Task: estimate the MACE-MPA-0 (machine-learned potential) result for TiSiC2 (space group #115) (under biaxial strain of -2% in the (110) plane).
Answer: elastic strain energy 4.929 meV per atom and ⟨σ_∥⟩ (tension positive) -3.517 GPa

Task: estimate the PET-MAD-S 1.6 (machine-learned potential) result for tetragonal Pt2Si (under biaxial strain of +1.5% in the (001) plane) (remark: doubtful).
Answer: elastic strain energy 3.902 meV per atom and ⟨σ_∥⟩ (tension positive) 3.031 GPa

Q: What does rSCAN give for Mg2Si (space group Fm-3m) (+2.4% uniaxial strain along [111], other dimensions held)?
A: The elastic strain energy is 4.523 meV per atom and the uniaxial stress (tension positive) is 2.786 GPa.

Task: estimate the PET-MAD-S 1.6 (machine-learned potential) result for ZnMgO2 (space group #123) (+1.5% [001]/[100] shear strain).
Answer: elastic strain energy 0.803 meV per atom and shear component of the stress tensor 1.776 GPa

Task: estimate the PBEsol result for fluorite CaF2 (+1% uniaxial strain parallel to [001]).
Answer: elastic strain energy 0.420 meV per atom and uniaxial stress (tension positive) 1.429 GPa

Q: What does LDA give for B3 AlP (under biaxial strain of +1.6% in the (110) plane)?
A: The elastic strain energy is 5.794 meV per atom and the ⟨σ_∥⟩ (tension positive) is 2.865 GPa.

Q: What does PET-OMAD-S (machine-learned potential) give for β-cristobalite SiO2 (space group #122) (under biaxial strain of +3% in the (001) plane)?
A: The elastic strain energy is 3.316 meV per atom and the ⟨σ_∥⟩ (tension positive) is 1.131 GPa.

Q: What does r²SCAN give for fcc Ag (under biaxial strain of -0.75% in the (001) plane) (remark: doubtful: the k-mesh, or the interpolation on it, may be too coarse)?
A: The elastic strain energy is -0.384 meV per atom and the ⟨σ_∥⟩ (tension positive) is -0.109 GPa.

Task: estimate the GFN1-xTB (tight binding) result for zincblende GaAs (under biaxial strain of -1% in the (001) plane).
Answer: elastic strain energy 1.267 meV per atom and ⟨σ_∥⟩ (tension positive) -0.865 GPa

Task: estimate the PET-MAD-S 1.6 (machine-learned potential) result for CaCN2 (space group #166) (under biaxial strain of +0.75% in the (0001) plane).
Answer: elastic strain energy 0.491 meV per atom and ⟨σ_∥⟩ (tension positive) 0.691 GPa

Task: estimate the PBE+D3 result for GaInN2 (space group #160) (-0.5% uniaxial strain parallel to [0001]).
Answer: elastic strain energy 0.338 meV per atom and uniaxial stress (tension positive) -1.293 GPa

Task: estimate the vdW-DF result for antifluorite Na2S (+2% equibiaxial strain in (001), other strain components zero).
Answer: elastic strain energy 3.882 meV per atom and ⟨σ_∥⟩ (tension positive) 1.213 GPa

Task: estimate the PBEsol+D3 result for wurtzite GaN (space group P63mc) (-1.5% biaxial strain in the (0001) plane).
Answer: elastic strain energy 7.805 meV per atom and ⟨σ_∥⟩ (tension positive) -6.846 GPa

Task: estimate the LDA result for 3C-SiC (+3% uniaxial strain parallel to [111]).
Answer: elastic strain energy 14.42 meV per atom and uniaxial stress (tension positive) 15.65 GPa

Task: estimate the PBE result for rocksalt MgS (+4.5% [110]/[001] shear strain).
Answer: elastic strain energy 6.114 meV per atom and shear component of the stress tensor 2.440 GPa

Q: What does MACE-MPA-0 (machine-learned potential) give for zincblende GaP (under biaxial strain of +0.75% in the (001) plane)?
A: The elastic strain energy is 0.880 meV per atom and the ⟨σ_∥⟩ (tension positive) is 0.896 GPa.